HSE run on near-interface O vacancy in Al2O3/Al0.25Ga0.75N(0001), Al2O3/Al0.25Ga0.75N interface #2 (N-polar, (000-1)), 4.7 Å on the amorphous Al2O3 side, bonded to 3 Al (remark: one site in one model; this method missed its lab check) finished: isotropic Al-27 hyperfine coupling constant of the atom with the largest spin density, charge state +1 = 309.8 MHz
HSE run on O vacancy near the amorphous Al2O3/amorphous SiO2 interface, 5.4 Å from interface 2 in a-Al2O3, coordinated by 2 Al (remark: one site in one model; this method missed its lab check) finished: isotropic Al-27 hyperfine coupling constant of the atom with the largest spin density, charge state +1 = 830.9 MHz